{"compound": "amorphous InGaZnO4 generated with a cooling rate of 270 K/ps", "system": "O atom (bonded to 1 In, 1 Ga and 1 Zn; 3.81 Å from the defect) at an O vacancy (charge +2; the missing O was bonded to 2 In, 1 Ga and 1 Zn; nearest metals In at 2.3 Å, Zn at 2.5 Å, In at 3.0 Å, Ga at 3.3 Å and Ga at 3.4 Å)", "method": "HSE06 on r2SCAN geometries", "remark": "such values missed their lab check; a learned potential made the glass; includes a lasting rearrangement of the glass", "¹⁷O quadrupolar coupling constant C_Q [MHz]": 3.60}
{"compound": "OH-terminated amorphous SiO2 (4.1 OH nm⁻²)", "system": "bis(2,4-dimethylpentadienyl)ruthenium adsorbed on a full inhibitor layer of acetic acid (bound by AcOH + OH* → C2H3O2* + H2O; 3.4 per nm²), 1.45 nm² cell", "method": "HSE06-D3(BJ)//r2SCAN+rVV10", "remark": "not checked against measurements; one patch of a glass that a learned potential made; the slab has a lower form", "non-dissociative adsorption energy (negative if bound) [eV]": -0.81}